C4H8MgN2O8S (space group No. 2) was studied in r²SCAN+rVV10, where its energy spacing of the two uppermost valence bands equals 0.03 eV.
KRuAsO6 (space group No. 149) was studied in DFT-r2SCAN, where its energy spacing of the two uppermost valence bands equals 1.48 eV.
YGaTeO6 (space group No. 163) was studied in DFT-r2SCAN, where its energy spacing of the two uppermost valence bands equals 0.00 eV.
Hg3SnO2F6 (space group No. 164) was studied in r²SCAN+rVV10, where its energy spacing of the two uppermost valence bands equals 0.13 eV.
Within r²SCAN+rVV10, CuSn2TeS3 (space group No. 166) is found to have an energy spacing of the two uppermost valence bands of 0.38 eV.
Within r²SCAN+rVV10, CsPaSe3 (space group No. 221) is found to have an energy spacing of the two uppermost valence bands of 0.00 eV.
Within DFT-r2SCAN, YHfSbO6 (space group No. 163) is found to have an energy spacing of the two uppermost valence bands of 0.00 eV.
Within r²SCAN+rVV10, Na8OI3Br3 (space group No. 166) is found to have an energy spacing of the two uppermost valence bands of 0.01 eV.
Within DFT-r2SCAN, LuBi2O4I (space group No. 123) is found to have an energy spacing of the two uppermost valence bands of 0.22 eV.
Within DFT-r2SCAN, TlCr2RhO8 (space group No. 164) is found to have an energy spacing of the two uppermost valence bands of 0.17 eV.
Li3PmTm2Te6 (space group C2/m) was studied in r²SCAN+rVV10, where its energy spacing of the two uppermost valence bands equals 0.00 eV.
Zr2CoRhBi2 (space group No. 6) was studied in DFT-r2SCAN, where its energy spacing of the two uppermost valence bands equals 0.00 eV.